DFT results

Ni substituting for Zn in wurtzite ZnTe (P63mc) (1 in 18) was studied in r²SCAN (remark: doubtful: the run may have ended in a false, metastable or unconverged electronic or spin state), where its substitution energy equals 1.5 eV.
Within r2SCAN+D3(BJ), a P_S center (site 1 of 6) in trigonal WVS3Se (P3m1, no. 156) (1 of 18 replaced) is found to have a substitution energy of 1.9 eV.